{"compound": "CmNi2", "space_group": "Fd-3m", "method": "r²SCAN", "remark": "not the ground state", "magnetic moment per atom [μ_B/atom]": 2.35}
{"compound": "L10 PdMn", "method": "SCAN", "magnetic moment per atom [μ_B/atom]": 0.00}